Task: estimate the HSE06 result for Mg2PN3 (Cmc21) (+1% uniaxial strain along [001], other dimensions held).
Answer: calculated direct band gap 5.815 eV

Q: What does r²SCANh give for ordered Rb0.75K0.25I (Cmmm)?
A: The calculated direct band gap is 5.001 eV.

Task: estimate the HSEsol result for ordered Cd0.25Zn0.75Se0.5Te0.5 (R3m).
Answer: calculated direct band gap 0.849 eV and mh* (harmonic average over directions) 0.295 m_0

Task: estimate the SCAN result for AlB2PAs2 (Imm2) (external pressure of 15 GPa).
Answer: calculated direct band gap 1.361 eV

Task: estimate the RS-DDH result for MoN2 (P63/mmc) (+1.6% uniaxial strain along [1-100]).
Answer: calculated direct band gap 1.416 eV

Q: What does r²SCAN give for ZrSnC2 (P3m1)?
A: The calculated direct band gap is 1.851 eV.

Q: What does SOGGA11-X give for MgSnO3 (R3c)?
A: The calculated direct band gap is 6.284 eV.

Q: What does PBEsol give for AlVO4 (F-43m)?
A: The calculated direct band gap is 3.599 eV.

Task: estimate the GW (G0W0@r²SCAN) result for ZrRuAl2 (F-43m).
Answer: calculated direct band gap 0.281 eV

Task: estimate the r²SCAN+rVV10 result for Sc6AlN7 (Immm) (-1.6% biaxial strain parallel to (001)).
Answer: calculated direct band gap 0.721 eV

Task: estimate the HSE06 result for Ag2InGaSSe3 (P1).
Answer: calculated direct band gap 1.340 eV

Q: What does r²SCAN+D3(BJ) give for Ge3S4Se2 (P3m1)?
A: The calculated direct band gap is 0.854 eV.

Task: estimate the HSE06 result for Rb2Ag2ThO4 (C2/m) (in the Rb2Na2ThO4 lattice).
Answer: calculated direct band gap 2.737 eV

Task: estimate the HLE17 result for GaAl2P3 (Imm2) (+2% strain applied along the [100] axis).
Answer: calculated direct band gap 2.912 eV

Task: estimate the HSE06 result for SrMgPO4F (C2/c).
Answer: calculated direct band gap 7.393 eV, Voigt–Reuss–Hill shear modulus 47.25 GPa, polycrystalline Young's modulus (Hill) 121.5 GPa, ν (Hill average) 0.286, longitudinal acoustic velocity (polycrystalline average) 6.427 km/s and shear sound speed (polycrystalline) 3.519 km/s

Task: estimate the HISS result for delafossite CuInO2 (R-3m) (-1.5% uniaxial strain along [11-20]).
Answer: calculated direct band gap 3.700 eV, strain energy 1.590 meV/atom and σ (uniaxial, tension positive) -2.544 GPa